DFT results

crystal, system, method, remark, result
RuCl4* → RuCl3* + Cl* on Ru(0001) with 5.9 × 10¹⁴ Cl atoms/cm² present beforehand, 1.02 nm² cell, harmonic transition-state theory on RPBE//rev-vdW-DF2, "the barrier may be too high, as the path starts above the reactants' lowest state; any barrier to entering the layer is left out; only an estimate, as no saddle converged; may be too fast, as any rise to the separated fragments isn't counted", "log10 of the reactive uptake coefficient at 300 °C, excluding site blocking by the layer -9.3"
"surface Al(CH3)2Cl splitting into Al(CH3)Cl and CH3, all adsorbed, on Al/Ni-terminated NiAl(110) precovered with 7.5 CH3 per nm²", 0.94 nm² cell, harmonic transition-state theory on RPBE//rev-vdW-DF2, "the layer has a lower arrangement that the search missed; the barrier may be far too high, as the path may not begin at the reactant's lowest pose; the saddle has no imaginary mode on a rigid slab; the layer rearranges into a higher form than its reference, and a lower one may exist; may be too fast, as any rise to the separated fragments isn't counted", "log10 of the reactive uptake coefficient at 300 °C, excluding site blocking by the layer -29.2"
HCHO* decomposition to HCO* + H* over Rh(111) in the presence of coadsorbed ethylcyclopentadienyl (EtCp) at 1.9 nm⁻², 1.57 nm² cell, harmonic transition-state theory on optB88-vdW//rev-vdW-DF2, the same calculation in rev-vdW-DF2 missed its lab check on clean surfaces' barriers; any barrier to entering the layer is left out, "log10 of the reactive uptake coefficient at 300 °C, excluding site blocking by the layer 0.0"
reaction Mo((CH3)3CN)2(N(CH3)2)2* → Mo((CH3)3CN)2(N(CH3)2)* + N(CH3)2* on Mo(110) precovered with 14.3 Al per nm², 1.75 nm² cell, harmonic transition-state theory on RPBE//rev-vdW-DF2, "may be too fast, as any rise to the separated fragments isn't counted", log10 of the reactive sticking probability at 300 °C -22.4
reaction SiH2I2* → SiH2I* + I* on Si-terminated IrSi(011) (axes b < a < c) precovered with 8.9 Cl per nm², 1.57 nm² cell, harmonic transition-state theory on optB88-vdW//rev-vdW-DF2, the same calculation in rev-vdW-DF2 missed its lab check on clean surfaces' barriers; any barrier to entering the layer is left out; DFT didn't follow the whole path, "log10 of the reactive uptake coefficient at 300 °C, excluding site blocking by the layer -8.8"
SiH(CH3)3* → Si(CH3)3* + H* on Ir(111) already carrying 7.8 × 10¹⁴ CH3/cm², 1.03 nm² cell, harmonic transition-state theory on RPBE//rev-vdW-DF2, "the barrier may be too high, as the path starts above the reactants' lowest state; the layer rearranges into a higher form than its reference, and a lower one may exist; may be too fast, as any rise to the separated fragments isn't counted", "log10 of the reactive uptake coefficient at 300 °C, excluding site blocking by the layer -33.8"
SiH2I2* dissociation into SiHI2* and H* on Si-terminated NbSi2(10-12) with 9.1 preadsorbed Cl atoms per nm², 1.53 nm² cell, harmonic transition-state theory on optB88-vdW//rev-vdW-DF2, "the same calculation in rev-vdW-DF2 missed its lab check on clean surfaces' barriers; the layer has a lower arrangement that the search missed; the surface itself rearranges; counts from the reactant's rearranged layer; the top may be too high, as its layer is in a higher form than the reactant's; the search may have missed a lower arrangement of the layer; may include a further rebuilding of the surface", "log10 of the reactive uptake coefficient at 300 °C, excluding site blocking by the layer -15.3"
the reaction Si3H8* → SiH3SiH2* + SiH3* on Si-terminated tetragonal WSi2(112) precovered with 14.5 Si per nm², 1.24 nm² cell, harmonic transition-state theory on r2SCAN+rVV10//rev-vdW-DF2, the same calculation in rev-vdW-DF2 missed its lab check on clean surfaces' barriers; the layer rearranges into a lower form than its reference; the search may have missed a lower arrangement of the layer, log10 of the reactive sticking probability at 300 °C -6.5
the reaction MoOCl4* → MoCl4* + O* on Si-terminated tetragonal MoSi2(112) precovered with 6.5 Cl per nm², 1.24 nm² cell, harmonic transition-state theory on r2SCAN+rVV10//rev-vdW-DF2, "the same calculation in rev-vdW-DF2 missed its lab check on clean surfaces' barriers; the surface itself rearranges; the layer rearranges into a higher form than its reference, and a lower one may exist; may include a further rebuilding of the surface; the barrier may be far too high, as the top wasn't joined to the reactant; any barrier to entering the layer is left out; no saddle, as the path falls straight to the products; may be too fast, as any rise to the separated fragments isn't counted", "log10 of the reactive uptake coefficient at 300 °C, excluding site blocking by the layer 0.0"
surface reaction Ni(CH2CHCH2)2* → Ni(CH2CHCH2)(CH2CHCH)* + H* on nickel-terminated δ-Ni2Si(100) (axes b < a < c) precovered with 4.8 iodine atoms/nm², 1.05 nm² cell, harmonic transition-state theory on optB88-vdW//rev-vdW-DF2, "the same calculation in rev-vdW-DF2 missed its lab check on clean surfaces' barriers; may be too fast, as any rise to the separated fragments isn't counted", "log10 of the reactive uptake coefficient at 300 °C, excluding site blocking by the layer -4.6"
dissociation of SiBr3N(CH3)2* into SiBr2N(CH3)2* and Br* on the Si-terminated HfSi(210) surface (lattice parameters b < c < a), -, harmonic transition-state theory on RPBE//rev-vdW-DF2, the saddle is mainly another motion than the bond's breaking, log10 of the reactive sticking probability at 300 °C -11.9
reaction AlH3(N(CH3)3)* → AlH2(N(CH3)3)* + H* on Al-terminated γ-TiAl(110) precovered with 8.8 Cl per nm², 1.37 nm² cell, harmonic transition-state theory on rev-vdW-DF2, "this method missed its lab check on clean surfaces' barriers; the layer has a lower arrangement that the search missed; the surface itself rearranges; counts from the reactant's rearranged layer; the search may have missed a lower arrangement of the layer; may include a further rebuilding of the surface; the layer is metastable; no saddle, as the path falls straight to the products; may be too fast, as any rise to the separated fragments isn't counted", "log10 of the reactive uptake coefficient at 300 °C, excluding site blocking by the layer 0.0"
reaction SiH3N(CH3)2* → SiH2N(CH3)2* + H* on Si-terminated PtSi(011) (axes b < a < c) precovered with 3.8 N(CH3)2 per nm², 1.58 nm² cell, harmonic transition-state theory on rev-vdW-DF2, "this method missed its lab check on clean surfaces' barriers; any barrier to entering the layer is left out; may be too fast, as any rise to the separated fragments isn't counted", "log10 of the reactive uptake coefficient at 300 °C, excluding site blocking by the layer -5.7"
dissociation of adsorbed TaBr5 into adsorbed TaBr4 and adsorbed Br on the Al-terminated (110) surface of Al3Ta precovered with 7.2 Br per nm², 1.4 nm² cell, harmonic transition-state theory on r2SCAN+rVV10//rev-vdW-DF2, "the same calculation in rev-vdW-DF2 missed its lab check on clean surfaces' barriers; the layer has a lower arrangement that the search missed; the surface itself rearranges; the layer rearranges into a higher form than its reference, and a lower one may exist; may include a further rebuilding of the surface; only an estimate, as no saddle converged; may be too fast, as any rise to the separated fragments isn't counted", "log10 of the reactive uptake coefficient at 300 °C, excluding site blocking by the layer -9.1"
formation of Al(CH3)Cl* and Cl* from Al(CH3)Cl2* on the Al/Co-terminated CoAl(110) slab with Al preadsorbed at an areal density of 13.2 nm⁻², 0.91 nm² cell, harmonic transition-state theory on rev-vdW-DF2, "this method missed its lab check on clean surfaces' barriers; the saddle has no imaginary mode on a rigid slab; may be too fast, as any rise to the separated fragments isn't counted; a reactant or product has no intact minimum; further bonds break past the saddle", log10 of the reactive sticking probability at 300 °C 0.0
splitting of adsorbed MoOCl4 into adsorbed MoCl4 and one oxygen adatom on Si-terminated Mo3Si(110) with silicon predeposited at an areal density of 8.9 atoms/nm², 1.35 nm² cell, harmonic transition-state theory on rev-vdW-DF2, "this method missed its lab check on clean surfaces' barriers; the surface itself rearranges; only an estimate, as no saddle converged; may be too fast, as any rise to the separated fragments isn't counted", log10 of the reactive sticking probability at 300 °C 0.0